{"formula": "Sr2ZrTiO6", "sg": "C2/m", "xc": "r²SCAN", "remark": "doubtful", "directionally averaged hole effective mass (harmonic mean) [m0]": 1.952}